r2SCAN+rVV10 gives K2MgZnF6 (space group Fm-3m) a D$_{calc}$ of 3.68 g/cm^3, a decomposition energy (negative if stable) of 1 meV/atom and a cohesive energy per atom of 4.30 eV atom⁻¹.